{"compound": "(010) Mg3Zn3SSe5 surface", "space_group": "Cm, No. 8", "system": "film thickness 6.2 Å", "method": "GGA-PBE", "average nearest-neighbour interatomic distance [angstrom]": 2.441, "geometric slab thickness excluding atomic radii [angstrom]": 4.465, "shortest nearest-neighbor distance [angstrom]": 2.365}
{"compound": "(100) FeB-type zirconium monogermanide surface", "system": "film thickness 3.5 Å", "method": "GGA-PBE", "average nearest-neighbour interatomic distance [angstrom]": 2.673, "geometric slab thickness excluding atomic radii [angstrom]": 1.893, "shortest nearest-neighbor distance [angstrom]": 2.673}
{"compound": "(110) WMoGeSi3 surface", "space_group": "P4mm, No. 99", "system": "film thickness 9.1 Å", "method": "GGA-PBEsol", "average nearest-neighbour interatomic distance [angstrom]": 2.534, "geometric slab thickness excluding atomic radii [angstrom]": 7.325, "shortest nearest-neighbor distance [angstrom]": 2.480}
{"compound": "(010) Si2CGe surface", "space_group": "Cm, No. 8", "system": "film thickness 3.4 Å", "method": "GGA-PBE", "average nearest-neighbour interatomic distance [angstrom]": 1.948, "geometric slab thickness excluding atomic radii [angstrom]": 3.389, "shortest nearest-neighbor distance [angstrom]": 1.798}
{"compound": "(100) InAl2As2Sb surface", "space_group": "Imm2, No. 44", "system": "film thickness 4.2 Å", "method": "GGA-PBEsol", "average nearest-neighbour interatomic distance [angstrom]": 2.483, "geometric slab thickness excluding atomic radii [angstrom]": 2.971, "shortest nearest-neighbor distance [angstrom]": 2.402}
{"compound": "(110) MoSi2-type Ti2Pd surface", "system": "film thickness 8.8 Å", "method": "GGA-PBE", "average nearest-neighbour interatomic distance [angstrom]": 2.692, "geometric slab thickness excluding atomic radii [angstrom]": 6.588, "shortest nearest-neighbor distance [angstrom]": 2.678}
{"compound": "(11-20) Li2TaNbO6 surface", "space_group": "R-3, No. 148", "system": "film thickness 5.2 Å", "method": "GGA-PBE", "average nearest-neighbour interatomic distance [angstrom]": 1.883, "geometric slab thickness excluding atomic radii [angstrom]": 4.782, "shortest nearest-neighbor distance [angstrom]": 1.782}
{"compound": "zinc-blende BP", "space_group": "F-43m", "system": "(110) surface, 6.4 Å film", "method": "GGA-PBEsol", "average nearest-neighbour interatomic distance [angstrom]": 1.908, "geometric slab thickness excluding atomic radii [angstrom]": 5.075, "shortest nearest-neighbor distance [angstrom]": 1.886}
{"compound": "(11-20) InAuNiSn surface", "space_group": "P3m1, No. 156", "system": "film thickness 8.4 Å", "method": "GGA-PBE", "average nearest-neighbour interatomic distance [angstrom]": 2.599, "geometric slab thickness excluding atomic radii [angstrom]": 6.386, "shortest nearest-neighbor distance [angstrom]": 2.540}
{"compound": "PdNiSi2", "system": "(010) film, about 11 Å thick (on the ordered crystal's own axes), with Sn for the outermost Si", "method": "GGA-PBEsol", "average nearest-neighbour interatomic distance [angstrom]": 2.377, "vertical distance between the top and bottom atoms [angstrom]": 10.78, "substituent–host nearest-neighbor distance in the film [angstrom]": 2.598}
{"compound": "ZrMoS4", "space_group": "Pmmn, No. 59", "system": "ultrathin sheet, thickness 1 layer", "method": "PBE+D3(BJ)", "average nearest-neighbour interatomic distance [angstrom]": 2.450, "vertical distance between the top and bottom atoms [angstrom]": 3.206, "lattice constant a [angstrom]": 3.315, "cell length b [angstrom]": 5.863}
{"compound": "NiAl (nickel monoaluminide)", "space_group": "P6/mmm, No. 191", "system": "(10-11) facet, film thickness 4.8 Å", "method": "LDA", "average nearest-neighbour interatomic distance [angstrom]": 2.333, "geometric slab thickness excluding atomic radii [angstrom]": 4.596, "shortest nearest-neighbor distance [angstrom]": 2.307}
{"compound": "(11-20) MgZnO2 surface", "space_group": "P3m1, No. 156", "system": "film thickness 4.9 Å", "method": "GGA-PBEsol", "average nearest-neighbour interatomic distance [angstrom]": 1.906, "geometric slab thickness excluding atomic radii [angstrom]": 3.295, "shortest nearest-neighbor distance [angstrom]": 1.866}
{"compound": "TiO2 (titania)", "system": "(100)-oriented slab, ~14 Å thick, outermost O replaced by Se", "method": "GGA-PBEsol", "average nearest-neighbour interatomic distance [angstrom]": 1.975, "vertical distance between the top and bottom atoms [angstrom]": 14.91, "substituent–host nearest-neighbor distance in the film [angstrom]": 2.497}
{"compound": "(11-20) BaCuP surface", "space_group": "P63/mmc, No. 194", "system": "film thickness 4.1 Å", "method": "LDA", "average nearest-neighbour interatomic distance [angstrom]": 2.466, "geometric slab thickness excluding atomic radii [angstrom]": 2.371, "shortest nearest-neighbor distance [angstrom]": 2.151}
{"compound": "ZnSiN2 (zinc silicon nitride)", "space_group": "R3m, No. 160", "system": "(11-20) facet, film thickness 7.6 Å", "method": "GGA-PBEsol", "average nearest-neighbour interatomic distance [angstrom]": 1.760, "geometric slab thickness excluding atomic radii [angstrom]": 6.834, "shortest nearest-neighbor distance [angstrom]": 1.637}
{"compound": "AgInTe2 (silver indium telluride)", "space_group": "R3m, No. 160", "system": "(11-20) facet, film thickness 4.4 Å", "method": "GGA-PBEsol", "average nearest-neighbour interatomic distance [angstrom]": 2.829, "geometric slab thickness excluding atomic radii [angstrom]": 3.551, "shortest nearest-neighbor distance [angstrom]": 2.792}
{"compound": "(100) rutile-type ruthenium oxide surface", "system": "film thickness 6.7 Å", "method": "GGA-PBEsol", "average nearest-neighbour interatomic distance [angstrom]": 1.907, "geometric slab thickness excluding atomic radii [angstrom]": 6.370, "shortest nearest-neighbor distance [angstrom]": 1.894}
{"compound": "PbSnS2", "space_group": "Amm2, No. 38", "system": "ultrathin sheet, thickness 1 layer", "method": "r2SCAN+rVV10", "average nearest-neighbour interatomic distance [angstrom]": 2.598, "vertical distance between the top and bottom atoms [angstrom]": 2.906, "lattice constant a [angstrom]": 4.132}
{"compound": "W3Mo2", "space_group": "Fmmm", "system": "(010) surface, 4.5 Å film", "method": "GGA-PBE", "average nearest-neighbour interatomic distance [angstrom]": 2.594, "geometric slab thickness excluding atomic radii [angstrom]": 2.089, "shortest nearest-neighbor distance [angstrom]": 2.568}
{"compound": "(100) Ag2CuSn surface", "space_group": "Pmn21, No. 31", "system": "film thickness 4.6 Å", "method": "GGA-PBEsol", "average nearest-neighbour interatomic distance [angstrom]": 2.742, "geometric slab thickness excluding atomic radii [angstrom]": 2.524, "shortest nearest-neighbor distance [angstrom]": 2.724}
{"compound": "(11-20) Bh CoPt surface", "system": "film thickness 5.4 Å", "method": "GGA-PBEsol", "average nearest-neighbour interatomic distance [angstrom]": 2.439, "geometric slab thickness excluding atomic radii [angstrom]": 3.985, "shortest nearest-neighbor distance [angstrom]": 2.373}
{"compound": "(010) W4Mo surface", "space_group": "Fmmm, No. 69", "system": "film thickness 6.8 Å", "method": "GGA-PBE", "average nearest-neighbour interatomic distance [angstrom]": 2.691, "geometric slab thickness excluding atomic radii [angstrom]": 4.355, "shortest nearest-neighbor distance [angstrom]": 2.682}
{"compound": "TiPtSe2Te2", "space_group": "Pm, No. 6", "system": "ultrathin sheet, 2 ML", "method": "r2SCAN+D3(BJ)", "average nearest-neighbour interatomic distance [angstrom]": 2.569, "vertical distance between the top and bottom atoms [angstrom]": 9.836, "average spacing between neighboring layers [angstrom]": 6.358}